Formula & Case & Method & Remark & Energy of the transition state less that on the clean surface, both relative to the gas [eV] \\
\hline
the reaction Ru(chd)(CO)3* + O* → Ru(CO)3* + cyclo[CH(O)CH2CH2CHCHCH]* on Ru(10-15) precovered with 5.9 O per nm² & 1.69 nm² cell, chd: 1,3-cyclohexadiene & rev-vdW-DF2 & this method missed its lab check on clean surfaces' barriers; the barrier may be far too high, as the path may not begin at the reactant's lowest pose; the layer rearranges into a higher form than its reference, and a lower one may exist; the search may have missed a lower arrangement of the layer; the clean surface was searched harder than the layer; only an estimate, as no saddle converged; it binds differently on the clean surface; the clean surface's cell may differ in width; the clean surface's value is doubtful & 1.66 \\